Calculated properties

PBE run on I2Mn, 2D sheet, on the lattice of MgI2 finished: magnetization M = 1.7 μ_B/atom